Simulation summary

Calculations on Tl2NaInF6 (thallium sodium indium fluoride) [I4/m] with TASK (remark: doubtful) yield a harmonic average of the effective mass of holes over crystal directions of 2.938 m_0.